{"formula": "Bi2InNaK2", "sg": "Pmc2_1, no. 26", "xc": "r2SCAN+rVV10", "calculated band-gap energy [eV]": 0.00}